First-principles data

vdW-DF-C09 run on AlInPSb in Pmm2 finished: computed electronic band gap = 0.30 eV
LC-ωPBE run on RbKSe5 in Cm finished: computed electronic band gap = 5.60 eV